Calculated properties

Calculations on InBAlN3 (P3m1) with PBEsol yield a reciprocal of the direction-averaged inverse hole effective mass of 0.441 mₑ.